Computed values

NiZn3 (I4/mmm), (112) surface by RPBE (remark: relaxed again to a volume 8% larger than its try's) => H adsorption energy (RPBE) -0.05 eV, *OH adsorption energy ΔE from RPBE 0.12 eV, energy of adsorption of H minus that of OH using the Hammer–Hansen–Nørskov revised PBE (RPBE) functional -0.18 eV
Nb$_4$PtSr$_{23}$O$_{32}$ (Pm, no. 6) by DFT (r2SCAN) => E$_f$ -2.94 eV atom⁻¹